Calculations on the gas-phase reaction SnCl3(OAc) → SnCl3 + OAc with PBE0-D3(BJ) yield a shortest Sn-O distance to the leaving ligand in the reactant of 2.097 angstrom, a maximum Sn-O distance to the leaving ligand in the reactant of 2.253 angstrom, a total Wiberg-Mayer bond order to the dissociating ligand of 0.74, a Σq_Bader over the atoms of the leaving ligand, reactant state of -0.59 e and an electronic dissociation energy with fragments kept at their geometries in the reactant of 353 kJ mol⁻¹.